Calculations on AgAlGeO4 (I-4, no. 82) (ε_biax = +2.4% in the (001) plane) with PBEsol yield a CBM effective mass of 0.51 m₀. Calculations on Sb4SSe3Te2 (R3m) (-2% biaxial strain in the (0001) plane) with HSE06+D3 (remark: doubtful) yield a CBM effective mass of 0.17 m₀. Calculations on GeS2 (P42/nmc, no. 137) (at a pressure of 3 GPa) with PBEsol+D3(BJ) yield a CBM effective mass of 0.23 m₀. Calculations on Ba2Sc2O5 (P4/mmm, no. 123) (at a pressure of 9 GPa) with r2SCAN yield a CBM effective mass of 0.70 m₀. With mTASK, we obtain for B2S2O9 (C2, no. 5) (+1.5% biaxial strain in (001), no Poisson relaxation) a CBM effective mass of 0.97 m₀. With HSE06+D3, we obtain for C6Br6 (P21/c) (-0.75% biaxial strain in the (100) plane) a CBM effective mass of 0.61 m₀. Calculations on Cs2ZnSi (Cmcm, no. 63) (ε_biax = -3% in the (001) plane) with LDA (remark: doubtful: the result may have an error that comes from the set-up or the analysis) yield a CBM effective mass of 0.33 m₀. With LDA, we obtain for ordered Sn0.5Si0.5O2 (Cc, no. 9) (remark: doubtful: it relaxed to a cell whose proportions differ from the given one's by over 8%) a CBM effective mass of 0.46 m₀. Calculations on Sc2SeO5 (Aem2, no. 39) with r²SCAN+D3(BJ) yield a CBM effective mass of 1.47 m₀. Calculations on C12H14N4O2 (P21/c, no. 14) (at a pressure of 1.5 GPa) with HSE06+D3 yield a CBM effective mass of 2.19 m₀. Calculations on W3MoS8 (Imm2) (-2% biaxial strain in the (010) plane) with GFN1-xTB (tight binding) (remark: doubtful: it relaxed to a cell whose proportions differ from the given one's by over 8%) yield a CBM effective mass of 1.10 m₀. Calculations on C7H5FO2 (P21, no. 4) with r²SCAN+rVV10 yield a CBM effective mass of 3.06 m₀.